According to DFT-r2SCAN, cubic AlZnCuSc (F-43m) has a phonon-limited resistivity at 300 K of 10 μΩ cm.

According to DFT-PBEsol, tetragonal ZnNi5Se (P4/mmm) has a phonon-limited resistivity at 300 K of 27 μΩ cm.

At the DFT-PBEsol level, tetragonal ZnAu2MgBa (I-4m2) shows a phonon-limited resistivity at 300 K of 17 μΩ cm.

At the DFT-r2SCAN level, LaTiPt2Ga (I-4m2) shows a phonon-limited resistivity at 300 K of 65 μΩ cm.